First-principles data

Si_Se defect in a free-standing GaSe monolayer; hybrid DFT (HSE06) (remark: such sites, shapes and spins missed their lab check); net spin polarization N_↑ − N_↓ in the 0 charge state 0.0 Bohr magnetons; d_min(Si–Ga) in charge state 0 2.40 Å; Bader net charge on silicon in charge state 0 0.10 e; net spin polarization N_↑ − N_↓ in the -1 charge state 1 Bohr magnetons; d_min(Si–Ga) in charge state -1 2.36 Å; Bader net charge on silicon in charge state -1 -0.23 e
Si2N2O/Si(001) interface, Si dangling bond (backed by three Si, a centre of the Pb family) with added F near the interface, at a depth of 0.9 Å in the Si from interface 1; hybrid DFT (HSE06) (remark: one site in one model); net spin magnetic moment in charge state 0 0.00 Bohr magnetons; closest-neighbor bond length of the F atom, to Si, charge state 0 1.628 Å; Q(F) from IAO analysis, charge state 0 -0.53 e
V_O near the orthorhombic HfO2(100)/amorphous Al2O3 interface, layer: amorphous Al2O3, distance from interface 2: 1.0 Å, bonded atoms: 2 Al + 1 Hf; hybrid DFT (HSE06) (remark: one site in one model); net spin magnetic moment in charge state 0 0.00 Bohr magnetons; closest Al–Al distance across the vacancy at charge 0 2.91 Å
interstitial Fe inside the layer in free-standing monolayer 1T-PtSe2; hybrid DFT (HSE06) (remark: such sites, shapes and spins missed their lab check); net spin polarization N_↑ − N_↓ in the +1 charge state 5 Bohr magnetons; d_min(Fe–Se) in charge state +1 2.40 Å; Bader net charge on iron in charge state +1 1.16 e; d_min(Fe–Pt) in charge state 0 2.39 Å; Bader net charge on iron in charge state 0 1.17 e; net spin polarization N_↑ − N_↓ in the -1 charge state 3 Bohr magnetons
V_As with 2 F added near the interface of Al2O3 on As-terminated In0.5Ga0.5As(001), top interface Al2O3/In0.5Ga0.5As(001) with As termination, no. 1, 1.1 Å on the In0.5Ga0.5As side; hybrid DFT (HSE06) (remark: one site in one model); net spin magnetic moment in charge state +1 0.00 Bohr magnetons
interstitial F near the interface of amorphous HfO2 on amorphous InGaZnO4, 5.0 Å into the amorphous InGaZnO4 from interface 2, bonded to 1 In + 1 Zn at charge -1; hybrid DFT (HSE06) (remark: one site in one model); net spin magnetic moment in charge state -1 0.00 Bohr magnetons; closest-neighbor bond length of the F atom, to Zn, charge state -1 1.981 Å; Q(F) from IAO analysis, charge state -1 -0.65 e
V_Al near the Si3N4/Al0.25Ga0.75N interface on the polar faces of Al0.25Ga0.75N, Al0.25Ga0.75N side of interface 2, the N-face (000-1) of Al0.25Ga0.75N facing Si3N4, 3.9 Å in, 4 N neighbours; hybrid DFT (HSE06) (remark: one site in one model; the defect moves or rebonds away from this site); net spin magnetic moment in charge state +3 0.00 Bohr magnetons; closest N–N distance across the vacancy at charge +3 1.26 Å
an S vacancy with added 2 H near the interface of amorphous SiO2 on monolayer MoS2, 1.5 Å into the monolayer MoS2 from interface 1; HSE06+D3(BJ) (remark: one site in one model); net spin magnetic moment in charge state -1 1 Bohr magnetons; maximum on-site spin moment from Hirshfeld partitioning, on Mo, charge state -1 0.55 Bohr magnetons
Si on Se's site in free-standing monolayer 1T-SnSe2; hybrid DFT (HSE06) (remark: the same atoms are lower as another defect; such sites, shapes and spins missed their lab check); net spin polarization N_↑ − N_↓ in the -2 charge state 0.0 Bohr magnetons; d_min(Si–Sn) in charge state -2 2.67 Å; Bader net charge on silicon in charge state -2 0.07 e
single B atom on free-standing 1H-MoS2 (monolayer), two S vacancies, one per face, at the shortest possible distance, at the maximum of the minimum-energy path through the sheet; rev-vdW-DF2 on r2SCAN+rVV10 geometries (remark: bonds of the sheet break open); net spin moment 1 Bohr magnetons
regular Si atom (as a self-trapping site) near the interface of amorphous HfO2 on amorphous SiO2, layer: amorphous SiO2, distance from interface 1: 2.2 Å, bonded atoms: 4 O; hybrid DFT (HSE06) (remark: one site in one model); net spin magnetic moment in charge state 0 0.00 Bohr magnetons
oxygen vacancy (V_O) in the vicinity of the Al2SiO5/GaN(0001) interface, a-Al2SiO5/GaN(0001) Ga-face, interface 1, 2.6 Å into the a-Al2SiO5, site bonded to 2 Si; hybrid DFT (HSE06) (remark: one site in one model); net spin magnetic moment in charge state 0 0.00 Bohr magnetons; closest Si–Si distance across the vacancy at charge 0 2.53 Å
zinc adatom on a free-standing trigonal-prismatic (2H) WSe2 monolayer; hybrid DFT (HSE06) (remark: such sites, shapes and spins missed their lab check); net spin polarization N_↑ − N_↓ in the +1 charge state 1 Bohr magnetons; d_min(Zn–Se) in charge state +1 2.69 Å; height of zinc above the surface atomic plane of the 2D layer (charge state +1) 1.87 Å; Bader net charge on zinc in charge state +1 0.57 e; net spin polarization N_↑ − N_↓ in the 0 charge state 0.0 Bohr magnetons; d_min(Zn–Se) in charge state 0 3.99 Å
near-interface Se vacancy with one extra O atom in the a-Al2O3/1L WSe2 stack, d = 1.6 Å from interface 1 into ML WSe2; HSE06+D3(BJ) (remark: one site in one model); net spin magnetic moment in charge state 0 0.00 Bohr magnetons; closest-neighbor bond length of the O atom, to W, charge state 0 2.063 Å; Q(O) from IAO analysis, charge state 0 -0.69 e
O vacancy with added 2 H near the interface of SiO2 on Si0.75Ge0.25(110) strained to Si, d_int = 0.3 Å (in a-SiO2, from interface #1); hybrid DFT (HSE06) (remark: one site in one model; the passivant doesn't stay bonded at the defect); net spin magnetic moment in charge state +2 0.00 Bohr magnetons
V_Ge near the GeO2/Ge(001) interface, 3.5 Å into Ge from interface 1, 4-fold Ge-coordinated site; hybrid DFT (HSE06) (remark: one site in one model); net spin magnetic moment in charge state -2 0.00 Bohr magnetons; closest Ge–Ge distance across the vacancy at charge -2 3.08 Å